{"formula": "NiPt2Cu3", "sg": "Pmmm", "xc": "PBEsol+DMFT", "largest screened d-shell local moment in the paramagnetic phase [μ_B]": 0.356, "largest instantaneous d-shell magnetic moment [μ_B]": 1.044, "quasiparticle mass enhancement": 1.498}
{"formula": "CuPt4Ni3", "sg": "I4/mmm", "xc": "PBEsol+DMFT", "largest screened d-shell local moment in the paramagnetic phase [μ_B]": 0.359, "largest instantaneous d-shell magnetic moment [μ_B]": 1.072, "quasiparticle mass enhancement": 1.569}